Calculated properties

crystal & symmetry & system & method & surface energy per unit area [J/m^2] \\
\hline
AlNiMoTa(1 1 0) surface & F4̄3m & 6.5 Å film & r2SCAN & 2.32 \\